First-principles data

Task: estimate the r²SCAN+D3(BJ) result for monoclinic In4Au3 [#12].
Answer: density of states within about 0.4 eV of the Fermi energy 0.353 states/eV per atom

Task: estimate the WC result for Sr replacing Ba (Sr_Ba) in tetragonal AlAu4Ba2Ge3 [#115] (12.5% Sr).
Answer: density of states within about 0.4 eV of the Fermi energy 0.436 states/eV per atom

Task: estimate the rVV10 result for trigonal Cu5Co5Ru2 [#156].
Answer: density of states within about 0.4 eV of the Fermi energy 0.913 states/eV per atom, spin polarization near the Fermi level -21.20 % and largest on-site spin moment 1.635 μB

Q: What does optPBE-vdW give for a neutral C interstitial in Ba8Sr6Ir [R-3] (30-atom cell)?
A: The density of states within about 0.4 eV of the Fermi energy is 1.236 states/eV per atom.